Simulation summary

| compound | space group | case | theory | remark | result |
|---|---|---|---|---|---|
| hexagonal In<sub>3</sub>NiPt<sub>2</sub>La<sub>3</sub> | P-62m | - | AM05 | - | density of states within about 0.4 eV of the Fermi level 0.698 states/eV per atom |
| cubic Al<sub>2</sub>CuNi | Fm-3m | zinc-on-aluminum substitution, 1 in every 16 substituted | DFT-HSE06 | - | density of states within about 0.4 eV of the Fermi level 0.193 states/eV per atom |
| triclinic Y<sub>6</sub>Ge<sub>2</sub>As<sub>3</sub>Se | P-1 | - | DFT (LDA) | - | density of states within about 0.4 eV of the Fermi level 0.372 states/eV per atom |
| Ti4Co3 | R-3 | Nb substituting for Ti (next to 7 Co and 7 Ti), 1 in 16 | BEEF-vdW | - | density of states within about 0.4 eV of the Fermi level 1.175 states/eV per atom; spin polarisation near the Fermi level 17.04 %; net spin moment of the cell 7.277 μB; largest spin moment on one atom 0.877 μB |
| orthorhombic Ti<sub>3</sub>Zr<sub>5</sub>N<sub>8</sub> | Cmm2 | neutral zirconium monovacancy (site 4 of 4), supercell of 32 atoms | DFT-HSE06 | - | density of states within about 0.4 eV of the Fermi level 0.272 states/eV per atom |
| A15 PtMo<sub>3</sub> | Pm-3n | silicon-on-platinum substitution, 1 in every 8 substituted | DFT-PBEsol | - | density of states within about 0.4 eV of the Fermi level 0.902 states/eV per atom |
| monoclinic AuCuBa<sub>2</sub>As<sub>2</sub> | C2/m | - | DFT-r2SCAN | - | density of states within about 0.4 eV of the Fermi level 0.127 states/eV per atom; energy of mixing from BaCuAs and BaAuAs in the P63/mmc structure 2.566 meV/atom |
| orthorhombic WYC<sub>2</sub> | Pnma | boron-on-carbon substitution (next to 2 W), 1 in every 16 substituted | BEEF-vdW | - | density of states within about 0.4 eV of the Fermi level 0.331 states/eV per atom |
| monoclinic Co<sub>3</sub>Ca<sub>2</sub>O<sub>8</sub> | C2/m | - | r2SCAN+rVV10 | - | density of states within about 0.4 eV of the Fermi level 0.271 states/eV per atom; spin polarisation near the Fermi level -96.51 %; largest spin moment on one atom 0.718 μB |
| tetragonal AuPd<sub>2</sub>Hf | P4/mmm | - | DFT-r2SCAN | - | density of states within about 0.4 eV of the Fermi level 0.319 states/eV per atom |
| trigonal VHf<sub>5</sub>C<sub>2</sub>N<sub>4</sub> | P3m1 | neutral antisite hafnium on the vanadium sublattice, supercell of 48 atoms | DFT-r2SCAN | doubtful: the cells may differ in a second way, such as a distortion that only some of them made, so their differences needn't come from the stated change | density of states within about 0.4 eV of the Fermi level 0.282 states/eV per atom |
| monoclinic Sn<sub>2</sub>Cu<sub>9</sub>Mg | C2/m | neutral antisite copper on the tin sublattice, supercell of 36 atoms | DFT-r2SCAN | - | density of states within about 0.4 eV of the Fermi level 0.354 states/eV per atom |